Computed values

DFT (r2SCAN) gives triclinic MoCo₃SiGe₃ (space group P1) a mean distance from Ge to its 13 nearest neighbours of 2.703 Å.